First-principles data

rSCAN run on VSi₂ (space group Fddd, No. 70) (remark: doubtful: it includes the strain energy of another functional's geometry) finished: energy relative to the P6422 structure = 24.72 meV/atom